DFT results

Within r²SCAN, Y substituting for Ca in Ca2LaAgF8 in I4/mmm (1 in 4) is found to have a calculated widest gap in the density of states around EF of 3.592 eV and a calculated gap between the highest occupied and lowest unoccupied levels of 0.000 eV.
Within r2SCAN+D3(BJ), Ti_Bi (next to 6 Te) in Bi2Sb4Se3Te6 in P3m1 (1/6 substitution) is found to have a unit cell dimension a of 4.222 Å, a c lattice constant of 30.21 Å, a mean dopant–neighbour distance over the 6 closest atoms of 2.862 Å and an atomic volume change ΔΩ/Ω0 of -1.180 %.
Within HSE06, SrScCuSSe2 (110) in Cmcm (11.2 Å thick) is found to have a calculated Eg (direct) of 2.195 eV.
Within r²SCAN, a neutral Cs vacancy (18-fold site) in Cs2Ga3 in Fmmm (30-atom cell, Cs-rich) is found to have a formation energy E_f of 0.45 eV.
Within r²SCAN, SrRuFeO6 in P312 is found to have a unit cell dimension a of 5.011 Å and a c lattice constant of 5.424 Å.
The (10-10) surface of GdPdAl in P-62m (6.2 Å film) was studied in PBEsol+SOC (remark: doubtful), where its average DOS within approximately ±0.2 eV of the Fermi level equals 1.174 states/eV per atom.
Within r²SCAN, Ca2CdAs2 (010) in Cmc21 (16.2 Å thick) is found to have a CBM depth below vacuum of 2.43 eV.
Within HSE06, BeAg2SnTeS3 in P1 is found to have a formation energy of -0.45 eV atom⁻¹.
HgZn4S2Se3 in Cm was studied in PBEsol, where its calculated band gap equals 0.74 eV.
HgGeSe (010) in P21/m (4.0 Å thick) was studied in LDA, where its CBM depth below vacuum equals 4.14 eV.
Ti4VN4 (001) in I4/m (6.3 Å thick) was studied in HSE06, where its net spin moment equals 0.16 μB/atom.
Within MS0, AuAsTe (100) in C2/m (5.9 Å thick) is found to have an electron work function of 4.37 eV.